Calculated properties

| compound | case | functional | remark | binding energy relative to the free atom (positive = bound) [eV] |
|---|---|---|---|---|
| lone Au adatom on TiN(111) with a complete NH adlayer where the next N atoms would sit | unreacted with the surface | r2SCAN+rVV10 | this method missed its lab check; an idealized termination | 1.71 |
| single Cu adatom on Si(100)-(2×1), with one NH2 and one H on each dimer, and every NH2 on the same side of the row | unreacted with the surface | r2SCAN+rVV10 | this method missed its lab check; an atom lies within the surface | 2.29 |
| single Rh adatom on α-cristobalite SiO2(101) with 4.9 Si-CH3 per nm² | unreacted with the surface | rev-vdW-DF2 | the same calculation in r2SCAN+rVV10 missed its lab check; an atom lies within the surface | 1.71 |